Formula, Case, Method, Remark, Result
"a 4-atom Al cluster on θ-TaN(0001), with a full layer of NH in the places of the next N", "lowest form found, unreacted with the surface", PBEsol, the same calculation in r2SCAN+rVV10 missed its lab check; rests on an intact structure that is metastable against reacting with the surface; an idealized termination, binding energy per atom against isolated adatoms (positive if bound) -0.50 eV; energy to detach one atom as an isolated adatom -0.57 eV; energy per atom relative to the bulk metal 0.52 eV; binding energy per atom against free atoms (positive if bound) 3.29 eV; energy to split into adsorbed clusters of 2 and 2 atoms -0.77 eV
"4-atom Cu cluster on TiN(111), with a full layer of O in the places of the next N, and H on one O in three", "lowest-energy isomer identified, without surface reaction", RPBE, the same calculation in r2SCAN+rVV10 missed its lab check; the intact adatom is only metastable; an idealized termination, binding energy per atom against isolated adatoms (positive if bound) 1.19 eV; energy to detach one atom as an isolated adatom 1.07 eV
Ru(0001)-supported Rh3 cluster, "lowest-energy isomer identified, without surface reaction", r²SCAN+rVV10, this method missed its lab check, binding energy per atom against isolated adatoms (positive if bound) 0.29 eV; energy to detach one atom as an isolated adatom 0.59 eV; energy per atom relative to the bulk metal 0.59 eV; binding energy per atom against free atoms (positive if bound) 5.20 eV
"Co_3 cluster on Si(100)-(2×1) with H on both dimer atoms, one apiece", "lowest-energy motif found, surface reactions not excluded", rev-vdW-DF2, "the same calculation in r2SCAN+rVV10 missed its lab check; an atom lies within the surface; it reacts with the surface, and a lower structure may well be missing", binding energy per atom against isolated adatoms (positive if bound) 0.19 eV; energy per atom relative to the bulk metal 1.08 eV; binding energy per atom against free atoms (positive if bound) 4.10 eV
Pd_2 on single-layer MoS₂, "lowest-energy isomer identified, without surface reaction", rev-vdW-DF2, the same calculation in r2SCAN+rVV10 missed its lab check, binding energy per atom against isolated adatoms (positive if bound) 0.06 eV; energy to detach one atom as an isolated adatom 0.13 eV; energy per atom relative to the bulk metal 1.62 eV; binding energy per atom against free atoms (positive if bound) 2.40 eV
Ta4 cluster adsorbed on clean GaN(101̄0), "lowest-energy isomer identified, without surface reaction", PBEsol, the same calculation in r2SCAN+rVV10 missed its lab check; rests on an intact structure that is metastable against reacting with the surface; the flat form isn't level, binding energy per atom against isolated adatoms (positive if bound) 0.46 eV; energy to detach one atom as an isolated adatom 1.34 eV; energy per atom relative to the bulk metal 1.93 eV; binding energy per atom against free atoms (positive if bound) 7.00 eV; energy to split into adsorbed clusters of 2 and 2 atoms 2.73 eV
Au_5 cluster on the clean m-HfO₂(1̄11) surface, "lowest-energy isomer identified, without surface reaction", rev-vdW-DF2, the same calculation in r2SCAN+rVV10 missed its lab check; rests on an intact structure that is metastable against reacting with the surface, binding energy per atom against isolated adatoms (positive if bound) 1.14 eV; energy to detach one atom as an isolated adatom 0.91 eV; energy per atom relative to the bulk metal 1.09 eV; binding energy per atom against free atoms (positive if bound) 2.28 eV; energy to split into adsorbed clusters of 3 and 2 atoms 0.76 eV
adsorbed Cu cluster of size n = 2 on Cu(111), "lowest-energy isomer identified, without surface reaction", PBEsol, the same calculation in r2SCAN+rVV10 missed its lab check, binding energy per atom against isolated adatoms (positive if bound) 0.12 eV; energy to detach one atom as an isolated adatom 0.24 eV; energy per atom relative to the bulk metal 0.84 eV; binding energy per atom against free atoms (positive if bound) 3.24 eV
adsorbed Co6 cluster on the basal plane of monolayer 1T-HfS₂, "lowest-energy isomer identified, without surface reaction", r²SCAN+rVV10, "this method missed its lab check; a larger cell may hold a lower, longer shape; rests on an intact structure that is metastable against reacting with the surface", binding energy per atom against isolated adatoms (positive if bound) -0.19 eV; energy to detach one atom as an isolated adatom -0.25 eV; binding energy per atom against free atoms (positive if bound) 3.36 eV; energy to split into adsorbed clusters of 4 and 2 atoms -0.39 eV; energy to split into adsorbed clusters of 3 and 3 atoms -0.21 eV
W(110)-supported Ta2 cluster, "lowest-energy isomer identified, without surface reaction", RPBE, the same calculation in r2SCAN+rVV10 missed its lab check, binding energy per atom against isolated adatoms (positive if bound) 0.18 eV; energy to detach one atom as an isolated adatom 0.36 eV; energy per atom relative to the bulk metal 0.60 eV; binding energy per atom against free atoms (positive if bound) 6.87 eV
"3-atom Ru cluster on bare Si0.5Ge0.5(100), with buckled dimers (p(2×2))", "lowest-energy motif found, surface reactions not excluded", rev-vdW-DF2, "the same calculation in r2SCAN+rVV10 missed its lab check; may include a change of the surface itself; an atom lies within the surface; it reacts with the surface, and a lower structure may well be missing", binding energy per atom against isolated adatoms (positive if bound) 1.24 eV; energy per atom relative to the bulk metal 0.55 eV; binding energy per atom against free atoms (positive if bound) 6.61 eV
Ir_5/α-Al₂O₃(0001) (clean surface), "lowest-energy isomer identified, without surface reaction", PBEsol, the same calculation in r2SCAN+rVV10 missed its lab check, binding energy per atom against isolated adatoms (positive if bound) 2.92 eV; energy to detach one atom as an isolated adatom 3.49 eV; energy per atom relative to the bulk metal 2.94 eV; binding energy per atom against free atoms (positive if bound) 5.44 eV; energy to split into adsorbed clusters of 3 and 2 atoms 4.09 eV
Ru_2 cluster on H-terminated 4H-SiC(0001) (one H per top-layer Si atom), "lowest-energy motif found, surface reactions not excluded", r²SCAN+rVV10, "this method missed its lab check; it reacts with the surface, and a lower structure may well be missing", binding energy per atom against isolated adatoms (positive if bound) 1.12 eV; energy per atom relative to the bulk metal 2.48 eV; binding energy per atom against free atoms (positive if bound) 4.19 eV
Mo_3 on single-layer WS₂, "lowest-energy isomer identified, without surface reaction", PBEsol, the same calculation in r2SCAN+rVV10 missed its lab check; the flat form isn't level, binding energy per atom against isolated adatoms (positive if bound) 1.99 eV; energy to detach one atom as an isolated adatom 3.06 eV; energy per atom relative to the bulk metal 3.62 eV; binding energy per atom against free atoms (positive if bound) 3.50 eV
cluster of 6 gold atoms on a bare (101̄0)-oriented wurtzite ZnO substrate, "lowest-energy isomer identified, without surface reaction", PBEsol, "the same calculation in r2SCAN+rVV10 missed its lab check; a larger cell may hold a lower, longer shape", binding energy per atom against isolated adatoms (positive if bound) 1.25 eV; energy to detach one atom as an isolated adatom 1.89 eV; energy per atom relative to the bulk metal 0.96 eV; binding energy per atom against free atoms (positive if bound) 2.78 eV; energy to split into adsorbed clusters of 4 and 2 atoms 0.90 eV; energy to split into adsorbed clusters of 3 and 3 atoms 2.47 eV
Mo6 cluster adsorbed on clean TaC(100), "lowest-energy isomer identified, without surface reaction", r²SCAN+rVV10, "this method missed its lab check; a larger cell may hold a lower, longer shape", binding energy per atom against isolated adatoms (positive if bound) 1.66 eV; energy to detach one atom as an isolated adatom 2.23 eV; energy per atom relative to the bulk metal 1.32 eV; binding energy per atom against free atoms (positive if bound) 4.66 eV; energy to split into adsorbed clusters of 4 and 2 atoms 1.73 eV; energy to split into adsorbed clusters of 3 and 3 atoms 3.02 eV